Formula	Symmetry	Method	Real part ε1 of the complex permittivity for 633 nm light	Imaginary part of the dielectric constant at a wavelength of 633 nm
Sr3In4Ge4	Immm	r2SCAN	-2.8	24
Ca2Ni2Si	C2/c	r2SCAN	-3.6	16
ZrCoCu	Cmcm	r2SCAN	-1.3	29
Zr2NiPd	Amm2	r2SCAN	0.17	19
ZnRhY3	No. 69	r2SCAN	-4.7	17
Ba2Au4In3Ge	P-4m2	r2SCAN	-12	16
PtLa6Se5	No. 12	r2SCAN+rVV10	-1.0	3.2
FeCo3N4	No. 121	r2SCAN	-12	26
NpMgK2O6	No. 225	r2SCAN	5.1	2.2
CaRuGe2	P21/m	r2SCAN	2.1	14
ZnAg3Ca2	No. 69	r2SCAN	-11	8.8
Pd8ScSb2	No. 12	r2SCAN	-1.0	20
Ga6Zn6Y	No. 71	r2SCAN	-26	36
NiSrSiN	No. 129	r2SCAN	4.8	6.5
Bi5Ca	No. 65	r2SCAN+rVV10	-18	29
Ga2RhCo	No. 123	r2SCAN	1.8	16